First-principles data

| crystal | symmetry | functional | result |
|---|---|---|---|
| nickel germanate | Fd3̄m | r2SCAN meta-GGA | ρ_calc 6.07 g cm⁻³; energy relative to the most stable decomposition products -47 meV/atom; crystal binding energy relative to isolated atoms 5.01 eV/atom |
| Fe₃InGaO₆ | P1 | r2SCAN+U | ρ_calc 5.58 g cm⁻³; energy relative to the most stable decomposition products 43 meV/atom |
| MgGe₂Bi₂ | R3̄m | r2SCAN+rVV10 | ρ_calc 7.41 g cm⁻³; energy relative to the most stable decomposition products 180 meV/atom; crystal binding energy relative to isolated atoms 2.93 eV/atom; DOS at EF 0.26 per eV per atom |
| CaScVO₄ | Pnma | r2SCAN meta-GGA | ρ_calc 4.25 g cm⁻³; energy relative to the most stable decomposition products 19 meV/atom; crystal binding energy relative to isolated atoms 6.43 eV/atom |
| SnMoSe₅ | Pca2₁ | r2SCAN+rVV10 | ρ_calc 5.86 g cm⁻³; energy relative to the most stable decomposition products 78 meV/atom; crystal binding energy relative to isolated atoms 3.72 eV/atom |
| Ga₃VO₆ | F222 | r2SCAN+U | ρ_calc 5.55 g cm⁻³; energy relative to the most stable decomposition products 15 meV/atom |
| NiTi₂Te₄ | P3̄m1 | r2SCAN+rVV10 | ρ_calc 6.84 g cm⁻³; crystal binding energy relative to isolated atoms 4.19 eV/atom; DOS at EF 0.384 per eV per atom |
| Ba₂MoTcO₆ | Fm3̄m | r2SCAN meta-GGA | ρ_calc 7.11 g cm⁻³; energy relative to the most stable decomposition products 24 meV/atom; crystal binding energy relative to isolated atoms 5.84 eV/atom; DOS at EF 0.27 per eV per atom |